DFT results

When Mg4GeSiO8 (P3m1, trigonal) is calculated with PBEsol, the hole mass (harmonic mean over directions) is 3.561 m_e, the shear modulus (Hill average) is 65.71 GPa, the Young's modulus (Hill average) is 166.2 GPa, the elastic constant C11 is 174.5 GPa and the elastic constant C12 is 76.49 GPa.

We ran PBEsol on Cd3SeTe2 (I-4m2, tetragonal) (-1.2% uniaxial deformation along [100]) and found that its hole mass (harmonic mean over directions) is 0.119 m_e, its energy relative to the unstrained cell is 0.683 meV/atom and its uniaxial stress, positive in tension is -0.505 GPa.

We ran PBE+D3(BJ) on In4AlGaSe3S3 (Cm) (at 1.5 GPa) and found that its hole mass (harmonic mean over directions) is 0.328 m_e.

We ran PBEsol on SnSiO4 (I-4, tetragonal) (remark: doubtful) and found that its hole mass (harmonic mean over directions) is 4.517 m_e.

We ran optB88-vdW on Zn5MgO6 (P31m, trigonal) ((0001) in-plane biaxial strain of -1.5%) and found that its hole mass (harmonic mean over directions) is 0.580 m_e.

When silver tetrachlorogallate (AgGaCl4) (C2/m, monoclinic) is calculated with LDA (remark: doubtful), the hole mass (harmonic mean over directions) is 1.440 m_e.

We ran GFN1-xTB (tight binding) on GeSi2N4 (P21/m, monoclinic) ((001) in-plane biaxial strain of -1.6%) and found that its hole mass (harmonic mean over directions) is 2.207 m_e, its energy relative to the unstrained cell is 5.869 meV/atom and its mean in-plane stress, positive in tension is -5.023 GPa.

When SiGe (Cm) (+0.8% uniaxial strain along [010]) is calculated with PBE, the hole mass (harmonic mean over directions) is 0.131 m_e, the energy relative to the unstrained cell is 0.504 meV/atom and the uniaxial stress, positive in tension is 0.991 GPa.

When hafnium oxide (HfO2) (Pbcn, orthorhombic) is calculated with LDA (remark: doubtful), the hole mass (harmonic mean over directions) is 1.842 m_e.

We ran PBE on PtBrCl (Cc, monoclinic) (remark: doubtful) and found that its hole mass (harmonic mean over directions) is 1.742 m_e.

When Al8AsP3Sb4 (R3m, rhombohedral) (+2% uniaxial deformation along [11-20]) is calculated with PBEsol (remark: doubtful: the gap is so narrow that the bands may be inverted), the hole mass (harmonic mean over directions) is 0.208 m_e.

We ran PW91 on WMoO6 (P21) (-2.25% uniaxial strain along [010]) and found that its hole mass (harmonic mean over directions) is 1.717 m_e.

We ran WC on Ti2SrPbO6 (P4mm, tetragonal) (-1.5% uniaxial deformation along [110]) (remark: doubtful) and found that its hole mass (harmonic mean over directions) is 1.473 m_e.

We ran PBE on AlInN2 (P3m1, trigonal) and found that its hole mass (harmonic mean over directions) is 0.393 m_e.

When CrLa2O6 (I-42m, tetragonal) ((001) in-plane biaxial strain of -1.5%) is calculated with PBEsol (remark: doubtful), the hole mass (harmonic mean over directions) is 2.467 m_e.

When Al2BN3 (P3m1) (at 8 GPa) is calculated with mBJ, the hole mass (harmonic mean over directions) is 0.894 m_e.

When TaScLa2O7 (Cmmm, orthorhombic) (fixed La2LuTaO7 cell) is calculated with PBE (remark: doubtful), the hole mass (harmonic mean over directions) is 1.497 m_e.

We ran LDA on theta-alumina ((001) in-plane biaxial strain of -0.8%) and found that its hole mass (harmonic mean over directions) is 4.094 m_e.

When LiNaB2F8 (Amm2, orthorhombic) (ε_biax = +1% in the (010) plane, all other strains zero) is calculated with PBEsol (remark: doubtful), the hole mass (harmonic mean over directions) is 6.223 m_e.

We ran rev-vdW-DF2 on GeBiSbS4 (R3m, rhombohedral) ((0001) in-plane biaxial strain of +2%) (remark: doubtful: the gap is so narrow that the bands may be inverted) and found that its hole mass (harmonic mean over directions) is 0.798 m_e.

We ran PBE on Sn2NiPtTi2 (R3m, rhombohedral) (remark: doubtful) and found that its hole mass (harmonic mean over directions) is 0.934 m_e.

We ran r²SCAN on GaAlInYO6 (R3, rhombohedral) and found that its hole mass (harmonic mean over directions) is 2.142 m_e.

We ran PW91 on NbBiLi2O6 (R-3, rhombohedral) (fixed Li2TaNbO6 cell) and found that its hole mass (harmonic mean over directions) is 2.032 m_e.

We ran PBEsol on an isolated sheet of Bi5SbTe9 (+0.5% equibiaxial in-plane strain) (remark: doubtful) and found that its hole mass (harmonic mean over directions) is 1.038 m_e.

When TaAlCa2O6 (P4/mmm, tetragonal) is calculated with LDA (remark: doubtful), the hole mass (harmonic mean over directions) is 1.166 m_e.

When Pb6SSe2Te3 (C2/m, monoclinic) ((001) in-plane biaxial strain of +1.2%) is calculated with LDA (remark: doubtful), the hole mass (harmonic mean over directions) is 0.098 m_e.

We ran PBEsol on Ti2ZrBa3O9 (P4/mmm, tetragonal) ((100) in-plane biaxial strain of -1.5%) (remark: doubtful) and found that its hole mass (harmonic mean over directions) is 1.240 m_e and its energy relative to the unstrained cell is 7.078 meV/atom.

When AlInO3 (R32, rhombohedral) (+2.25% uniaxial deformation along [1-100]) is calculated with LDA (remark: doubtful), the hole mass (harmonic mean over directions) is 1.579 m_e.

When GaInS3 (R32, rhombohedral) ((0001) in-plane biaxial strain of +1.6%) is calculated with PBEsol (remark: doubtful: the gap is so narrow that the bands may be inverted), the hole mass (harmonic mean over directions) is 0.659 m_e.

When AlIn3N4 (Pm, monoclinic) ((100) in-plane biaxial strain of +0.75%) is calculated with r²SCAN, the hole mass (harmonic mean over directions) is 0.275 m_e, the energy relative to the unstrained cell is 1.358 meV/atom and the mean in-plane stress, positive in tension is 2.202 GPa.

When BeBr2 (Ibam) is calculated with PBE+D3(BJ), the hole mass (harmonic mean over directions) is 2.541 m_e.

When B4N3P (Cm, monoclinic) (applied [010]–[100] shear of +2.4%) is calculated with GFN1-xTB (tight binding), the hole mass (harmonic mean over directions) is 0.545 m_e, the energy relative to the unstrained cell is 2.721 meV/atom and the shear stress is 4.887 GPa.